* the Σ9 (11 11 -1)/(-1-11)[1-10] asymmetric tilt grain boundary in fcc Rh: r²SCAN shortest rhodium-rhodium distance 2.34 angstrom